Computed values

r2SCAN+rVV10 gives H2 on hydroxyl-covered wurtzite ZnO(0001), bridging OH density 5.6 nm⁻² (intact molecule, surface coverage 0.92 nm^-2) (remark: the slab has an unscreened polarization field) a d_min(H_ads···Zn_surf), nonbonded of 2.86 Å and a largest adsorption-induced change in H-H bond length of 0.007 Å. r2SCAN predicts that Ti_Al in cubic Mo3Al (space group Pm-3n) (remark: not checked against measurements) has a relative formation energy of Ti (most stable site = 0) under extreme Mo-rich conditions, at which a native defect forms at no energy cost of 0.00 eV, a relative formation energy of Ti (most stable site = 0) under extreme Al-rich conditions, at which a native defect forms at no energy cost of 2.09 eV and a formation energy relative to the most stable Ti site, at the midpoint of the chemical potential range of 0.71 eV. RPBE predicts that Ru6 cluster on Cu(100) (putative global minimum, unreacted with the surface) (remark: the same calculation in r2SCAN+rVV10 missed its lab check) has an E_b = [n E_adatom/slab − E_cluster/slab − (n − 1) E_slab]/n of 1.38 eV, an energy to remove one atom from the cluster as an isolated adatom of 2.09 eV, an energy per atom relative to the bulk metal of 1.41 eV, a per-atom atomization energy of the supported cluster, to free atoms and the bare surface of 4.57 eV, an energy cost of dividing into two surface-bound clusters with 4 and 2 atoms of 1.77 eV and an energy cost of dividing into two surface-bound clusters with 3 and 3 atoms of 3.15 eV. RPBE//rev-vdW-DF2 predicts that orthorhombic PtF6 (space group Pnma) (remark: not checked against measurements; open d shells are described poorly without a U) has a heat of formation at 298 K from solid platinum and F2 gas at 1 bar, with harmonic phonons of -1.036 eV/atom. scalar-relativistic LDA gives a homonuclear pair of neutral rhodium atoms in isolation (b = 0 trajectory on the lowest electronic state found, as a function of relative translational energy) (remark: not checked against measurements) a distance of closest approach at 1 eV of 1.668 Å, a distance of closest approach at 3 eV of 1.622 Å, a distance of closest approach at 10 eV of 1.513 Å, a distance of closest approach at 30 eV of 1.350 Å, a distance of closest approach at 100 eV of 1.124 Å and a distance of closest approach at 300 eV of 0.910 Å. r2SCAN+rVV10 gives ZrO2 in the tetragonal P42/nmc structure with Ba replacing 3.12% of the cations, charge-balanced by vacancies on 1.56% of the O sites (epitaxially strained to the (001) plane of the polar phase at -2% biaxial strain, in its own lowest-energy orientation, single Zr31BaO63 SQS) (remark: not checked against measurements) a calculated band-gap energy (counting any defect levels) of 4.40 eV. r2SCAN gives an In atom (bonded to 6 O; to 5 O without the defect; 3.78 Å from the defect) at interstitial H (charge -1; as a hydroxyl; nearest metals In at 2.6 Å, Zn at 2.6 Å, Ga at 2.7 Å, Ga at 2.8 Å and In at 3.0 Å) in amorphous InGaZnO4 (remark: such values missed their lab check, which had only other elements; a learned potential made the glass; metals trap two of the electrons, and in HSE06 such forms are almost never as stable as charge +1; includes a lasting rearrangement of the glass) a ¹¹⁵In quadrupolar coupling constant C_Q of 288 MHz and a quadrupolar asymmetry parameter η_Q of 0.26. r2SCAN gives a Zn atom (bonded to 3 O; 3.74 Å from the defect) at interstitial H (charge +1; as a hydroxyl; nearest metals Ga at 2.4 Å, Zn at 2.6 Å, In at 2.6 Å, Ga at 2.7 Å and Zn at 2.9 Å) in amorphous InGaZnO_x (In/Ga/Zn molar ratio 1/3/2) (remark: not checked against measurements; a learned potential made the glass; without the cell's charged background, about 0.2 eV higher per unit of positive charge; with the core hole its sign may differ) a ΔE_B(Zn 1s, initial state) with respect to the pristine-film Zn average of 0.69 eV and a defect-induced initial-state shift in the Zn 1s binding energy of the same atom of 0.03 eV. HSE06 (partly with r2SCAN force constants) + T-matrix and Boltzmann transport predicts that Na on C's site in 3C-SiC (space group F-43m) (charge +3, Na relaxed off the site, no free-carrier scattering) (remark: the same calculation in r2SCAN missed its lab check on dopants that give free carriers; the defect's scattering is probably a little low; from a small supercell, whose images affect the defect strongly; rough, as an atom is too loosely held to be harmonic) has a threshold defect concentration (10% decrease in lattice thermal conductivity κ_lat, 300 K) of 5e+17 cm⁻³ and a threshold defect concentration (50% decrease in lattice thermal conductivity κ_lat, 300 K) of 2.2e+19 cm⁻³. rev-vdW-DF2 gives the reaction CH3NH* → CH3N* + H* on Si-terminated ZrSi2(021) (axes c < a < b) (remark: not checked against measurements) an energy change of the surface reaction, each species adsorbed on its own of -0.11 eV. a mean-field microkinetic model on rev-vdW-DF2 (worse than guessing on published processes) gives two-step (AB) thermal ALD of Mo on single-crystal Mo(110), A = Mo(C6H6)2, B = CH3CH(CH3)OH (doses: 10 Pa for 2 s then 100 Pa for 10 s, with 5 s purges) (remark: this model missed its lab check; the model has no sink for the precursor's carbon, so any that stays limits growth; no growth of Mo, with solid C favoured; that may be false, as this functional puts deposition too far uphill) a net Mo deposition per ALD cycle at 300 °C of 0.00 atoms/nm². ωB97M-V//ωB97X-D3(BJ) predicts that the gas-phase dissociative ionization e⁻ + GaMe(hfac) → Ga(hfac)⁺ + CH3 + 2 e⁻ (hfac: hexafluoroacetylacetonato) (remark: not checked against measurements) has a thermodynamic threshold energy at 0 K of 10.48 eV. ωB97M-V/SMD//B3LYP-D4 with 12 explicit outer waters gives [Ru(C6H6NO6)(H2O)2](aq) (octahedral, doublet, ligand bound by 1 amine N and 3 carboxyl O; ligand, in any protonation state: nitrilotriacetate) a total IAO charge of the explicit outer hydration shell of 0.06 e. r2SCAN+rVV10 on rescaled r2SCAN geometries gives oxygen trapped by the aluminum vacancy in cubic ScAl (space group Pm-3m) (O adjacent to 1 Al and 4 Sc, including the cost of creating the Al vacancy, relative to gas-phase O2 and pure aluminum) (remark: not checked against measurements) a solution energy without ZPE correction of -4.16 eV and an impurity solution energy after r2SCAN zero-point correction of -4.13 eV. transition-state theory on HSE06-D3(BJ)//r2SCAN+rVV10 predicts that the reaction O-[C6H15Si]* + MoO2Cl2 → O-MoOCl2(O[C6H15Si])* at a full inhibitor layer of butyl(dimethylamino)dimethylsilane (bound by SiMe2(nBu)(NMe2) + H* → SiC6H15* + C2H7N; 2.1 per nm²), less one molecule per cell, on amorphous SiO2 with 4.1 OH per 100 Å² of surface (1.45 nm² surface unit cell, gas-phase pressure of 10 Pa) (remark: not checked against measurements; an unconfirmed saddle; one patch of a glass that a learned potential made; the slab has a lower form; with estimated vibrations) has a log10 of the first-order rate constant for reaction of the adsorbed species, in s⁻¹, at 400 °C of 0.5. ωB97M-V//ωB97X-D3(BJ) predicts that the gas-phase dissociation HfCpMe3⁻ → HfCpMe2 + CH3⁻ (remark: not checked against measurements; the ion is at best metastable) has an energy change on dissociation at 0 K of 3.07 eV. r2SCAN predicts that Lu-substituted InGaZnO4 (R3m, 11.1% of the In sublattice, 1.4×10²¹ cm⁻³) (crystal with Ga and Zn in separate layers, periodic array of neutral dopants, at the undoped r2SCAN lattice, site symmetry m) (remark: not checked against measurements; the cell's shape limits the site symmetry) has a mean bond distance between the lutetium atom and its first neighbours of 2.214 Å, a distance from Lu to its closest neighboring atom of 2.201 Å, a maximum Lu–ligand bond length of 2.228 Å, a deviation of the lutetium position from the ideal site of 0.11 Å and a mean bond distance between the atom to be replaced and its first neighbours in the perfect host crystal of 2.188 Å. binary-encounter-Bethe (BEB) theory on Hartree-Fock orbitals with an ωB97M-V threshold predicts that gaseous CrO2HEt (name: ethylhydridodioxochromium) (remark: not checked against measurements; its ionization threshold is unsure; Hartree-Fock's electronic state may differ from DFT's) has a maximum total electron ionization cross section σ_max of 10.9 Å² and an electron energy E_max at peak ionization cross section of 91 eV. r2SCAN-D4//ωB97X-D3(BJ) gives the gas-phase dissociative electron attachment e⁻ + Hf(NCO)4 → Hf(NCO)3⁻ + NCO (remark: not checked against measurements) a thermodynamic threshold energy at 0 K of 4.25 eV. r2SCAN+rVV10//rev-vdW-DF2 predicts that the decomposition of chemisorbed or physisorbed AlH(CH3)2Br to surface-bound AlH(CH3)2 and Br on Al/Sc-terminated Al3Sc(111) (remark: the same calculation in rev-vdW-DF2 missed its lab check; no saddle, as the path falls straight to the products; the top lies below the separated reactants or products) has an E_max(proposed path) − E(adsorbed reactant) of -0.05 eV. PBE0-D3(BJ)//ωB97X-D3(BJ) gives the gas-phase dissociation In(hmds) → In + hmds (hmds: bis(trimethylsilyl)amido) (remark: not checked against measurements) an energy required to break the bond at T = 0 K of 3.39 eV. ωB97M-V//ωB97X-D3(BJ) gives the reactant complex of the gas-phase reaction C6H5NH2 + Si(OCH3)(OSiH3)3 → CH3OH + Si(OSiH3)3(NHC6H5) (singlet; second reactant: a molecular model of a methoxy group; surface modeled: silica) (remark: not checked against measurements) an enthalpy relative to the separated reactants at 298 K of -31.4 kJ mol⁻¹. ωB97X-D3(BJ) predicts that the gas-phase ligand substitution of InF3 with SiH3N(CH3)2, giving In(N(CH3)2)F2 and releasing SiH3F has a r(In–N) for the bond formed in the first product of 1.97 Å, a Mayer bond order (MBO) of the newly formed In–N bond in the first product of 1.12, a first product's Hirshfeld charge on indium of 0.83 e, a d(Si–F) of the new bond in the second product of 1.61 Å, a Mayer bond index for the Si-F bond formed in the second product of 1.06 and a Hirshfeld charge on Si in the second product of 0.43 e. RPBE//r2SCAN+rVV10 gives a neutral As atom on P's site in GaP(001)-2×2:H (one H per dimer, 1.18 nm² cell) (remark: r2SCAN+rVV10 missed its lab check) a segregation energy from the ninth atomic layer to the top atomic layer (a covered site) (negative if favourable) of 0.09 eV, a segregation energy from the ninth atomic layer to the top atomic layer (a threefold site next to one anion) (negative if favourable) of -0.31 eV, a segregation energy from the ninth atomic layer to the third atomic layer (negative if favourable) of -0.16 eV, a segregation energy from the ninth atomic layer to the fifth atomic layer (negative if favourable) of -0.01 eV and a segregation energy from the ninth atomic layer to the seventh atomic layer (negative if favourable) of -0.03 eV.